According to TM, Se substituting for B in Nb3B2 (space group P4/mbm) (1 in 12) has a density of states within about 0.4 eV of the Fermi level of 0.313 states/eV per atom.
At the r²SCAN level, Ti2InN (space group R-3m) shows a density of states within about 0.4 eV of the Fermi level of 0.558 states/eV per atom.
According to MS-B86bl, In2GaAs2Sb (space group P-3m1) has a density of states within about 0.4 eV of the Fermi level of 0.470 states/eV per atom.
At the OFR2 level, the neutral Va_Pd defect (site 6 of 7) in palladium zinc arsenide (Pd₁₄ZnAs) (space group Amm2, No. 38) (cell size N_atoms = 32) shows a density of states within about 0.4 eV of the Fermi level of 1.147 states/eV per atom.
At the DFT-LDA level, CoScBN (space group P4/nmm, No. 129) shows a density of states within about 0.4 eV of the Fermi level of 0.363 states/eV per atom.
At the vdW-DF-C09 level, the neutral Teᵢ defect in palladium telluride (Pd₂Te₃) (space group P3̄m1, No. 164) (cell size N_atoms = 30) shows a density of states within about 0.4 eV of the Fermi level of 0.531 states/eV per atom.
According to HISS, a neutral Y vacancy (site 2 of 3) in Y5Zr3N8 (space group R-3m) (32-atom cell) has a density of states within about 0.4 eV of the Fermi level of 0.116 states/eV per atom.
At the r2SCAN+SOC level, the Pd_Pt defect (site 1 of 7) in Pt₁₁Al₅ intermetallic (space group P2/m, No. 10) (site fraction 1/22) shows a density of states within about 0.4 eV of the Fermi level of 0.337 states/eV per atom.